First-principles data

We ran PBEsol ΔSCF on r2SCAN+rVV10 geometries on a C atom (in C3H9Si; bonded to 3 H and Si; C-Si 1.87 Å) of the adsorbed product of the step SiMe3(NMe2) → SiMe3* + NMe2* on bare r-TiO2(110) (rutile phase) (coverage 0.87 per nm²) (remark: not checked against measurements; the product may have lower forms) and found that its C 1s CLS (reference: C bonded to 3 H and 1 Si in gaseous TMSDMA) is 0.01 eV.